Computed values

A freestanding NW (wire axis ∥ [001], D = 0.62 nm) of orthorhombic PtSi (space group Pnma, #62) (modeled as a periodic Pt<sub>6</sub>Si<sub>6</sub> cell of 12 atoms) was studied in RPBE on rescaled r2SCAN geometries (remark: this method missed its lab check on elements' work functions; partly reconstructed from the ideal cut; counted from a Fermi level inside its gap), where its Φ equals 4.65 eV.
CO-covered Ni/Si-terminated NiSi(010) (b < a < c setting) (simulation cell of 1.16 nm² in the surface plane) was studied in rev-vdW-DF2, where its surface work function at 12.1 adsorbates/nm² equals 6.00 eV, its mean Bader charge per adsorbate at 12.1 per nm² equals -0.41 e, its surface work function at 13.9 adsorbates/nm² equals 6.37 eV and its mean Bader charge per adsorbate at 13.9 per nm² equals -0.43 e.
layer of C adatoms on the (110) surface of CoSi<sub>2</sub> with mixed Co-Si termination (simulation cell of 1.21 nm² in the surface plane) was studied in rev-vdW-DF2 (remark: the surface itself rearranges; at best metastable in rev-vdW-DF2), where its surface work function at 9.1 adsorbates/nm² equals 5.13 eV and its mean Bader charge per adsorbate at 9.1 per nm² equals -2.05 e.
Within RPBE on rescaled r2SCAN geometries, a freestanding NW (wire axis ∥ [100], D = 0.59 nm) of cubic TiN (space group Fm-3m, #225) (modeled as a periodic Ti<sub>6</sub>N<sub>6</sub> cell of 12 atoms) (remark: this method missed its lab check on elements' work functions) is found to have a Φ of 2.60 eV.
Within rev-vdW-DF2, F-adsorbed RuSi(110) (CsCl-type, mixed Ru/Si termination) (simulation cell of 0.97 nm² in the surface plane) (remark: the surface itself rearranges; at best metastable in rev-vdW-DF2) is found to have a surface work function at 10.3 adsorbates/nm² of 6.66 eV and a mean Bader charge per adsorbate at 10.3 per nm² of -0.84 e.
an adlayer of chd on Ir(211) (1.09 nm² cell, chd: 1,3-cyclohexadiene) was studied in rev-vdW-DF2 (remark: a forced packing, past saturation), where its surface work function at 3.7 adsorbates/nm² equals 3.63 eV and its mean Bader charge per adsorbate at 3.7 per nm² equals -0.26 e.
A freestanding NW (wire axis ∥ [110], D = 0.61 nm) of tetragonal NbAs (space group I4<sub>1</sub>md, #109) (modeled as a periodic Nb<sub>4</sub>As<sub>4</sub> cell of 8 atoms) was studied in RPBE on rescaled r2SCAN geometries (remark: this method missed its lab check on elements' work functions; partly reconstructed from the ideal cut), where its Φ equals 4.18 eV.
Within r2SCAN+rVV10, a coherently strained Os film on bare cubic TaN(100) (film thickness of 3 monolayers) (remark: includes a change of the substrate itself; a form with a torn or sheared substrate is lower; a soft, vacancy-free slab, unlike the real crystal; the slab's layers can slide, which moves energies by 0.2 eV) is found to have a surface work function of 4.86 eV, a shortest interfacial bond length to substrate N of 2.10 Å, a Bader atomic charge averaged over the first layer of -0.34 e, an absolute Hirshfeld spin moment per atom of the top layer of 1.00 Bohr magnetons and a surface d-band center vs. E<sub>F</sub>, top layer of -1.71 eV.
epitaxial Cu strained to the in-plane lattice of Ir(110) (film thickness of 3 monolayers) was studied in r2SCAN+rVV10, where its surface work function equals 4.58 eV, its shortest interfacial bond length to substrate Ir equals 2.59 Å, its Bader atomic charge averaged over the first layer equals 0.21 e, its absolute Hirshfeld spin moment per atom of the top layer equals 0.00 Bohr magnetons and its surface d-band center vs. E<sub>F</sub>, top layer equals -2.18 eV.
CH<sub>3</sub> on γ-phase TiAl(110) with Al termination (simulation cell of 1.37 nm² in the surface plane) was studied in rev-vdW-DF2 (remark: the surface itself rearranges), where its surface work function at 2.9 adsorbates/nm² equals 4.02 eV, its mean Bader charge per adsorbate at 2.9 per nm² equals -0.84 e, its surface work function at 5.8 adsorbates/nm² equals 4.47 eV, its mean Bader charge per adsorbate at 5.8 per nm² equals -0.77 e, its surface work function at 7.3 adsorbates/nm² equals 4.63 eV and its mean Bader charge per adsorbate at 7.3 per nm² equals -0.75 e.
initially clean Cu(111) after adsorption of 13.7 Br atoms per nm² (lateral cell area of 0.66 nm²) was studied in r2SCAN+rVV10 (remark: a rebuilt layer, which a real surface needn't reach; this method missed its lab check on level shifts), where its surface work function equals 6.09 eV and its Φ(modified) − Φ(unmodified) equals 1.14 eV.
epitaxial Fe strained to the in-plane lattice of Pd(110) (film thickness of 3 monolayers) was studied in r2SCAN+rVV10 (remark: the slab's magnetism may be an artefact), where its surface work function equals 4.07 eV, its shortest interfacial bond length to substrate Pd equals 2.58 Å, its Bader atomic charge averaged over the first layer equals 0.42 e, its absolute Hirshfeld spin moment per atom of the top layer equals 3.18 Bohr magnetons and its surface d-band center vs. E<sub>F</sub>, top layer equals -1.36 eV.